Computed values

compound, symmetry, system, functional, result
HgCdSTe, P4/mmm, P = 3 GPa, RPBE, average DOS within approximately ±0.2 eV of the Fermi level 0.262 states/eV per atom; Fermi velocity averaged over the Fermi surface 6.737 10⁵ m/s
ThCr2Si2-type Pd2BaAs2, -, under biaxial strain of +3.6% in the (001) plane, PBE, average DOS within approximately ±0.2 eV of the Fermi level 0.439 states/eV per atom